Simulation summary

Crystal & Functional & Remark & E$_v$(bottom layer) - E$_v$(top layer) [eV] \\
\hline
W$_{0.25}$Mo$_{0.75}$S$_2$/InSe bilayer & r2SCAN+rVV10 with HSE06 band edges & this method failed a lab check: barrier for holes & -0.279 \\
BiOCl/BiOBr bilayer & r2SCAN+rVV10 with HSE06 band edges & this method failed a lab check: barrier for holes & 0.370 \\